Calculated properties

Within DFT (PBE), a Te_As center in AsB2N (P-4m2, No. 115) (1 in every 8 substituted) is found to have a cell parameter a of 3.036 angstrom, a c-axis lattice parameter of 4.313 angstrom, a ⟨d⟩ from the doped site to its 4 NNs of 2.151 angstrom and a relative change in volume per atom of 2.734 %.

A neutral B vacancy in PbB2SnO6 (R-3) (40-atom cell) was studied in DFT (PBEsol), where its average outward breathing displacement of the defect's nearest neighbours equals 0.169 angstrom and its largest atomic shift in the host crystal equals 0.612 angstrom.

A neutral Ni vacancy in Cu7Ni (Fm-3m) (32-atom cell, Ni-rich) was studied in SCAN (remark: doubtful: it includes the strain energy of another functional's geometry), where its defect formation energy equals 1.31 eV.

Within MACE-MPA-0 (machine-learned potential), a neutral Ga_In center (next to 1 P and 3 Sb) in GaInPSb (R3m, No. 160) (relative to the pure elements, supercell of 32 atoms) is found to have a defect formation energy of -0.40 eV.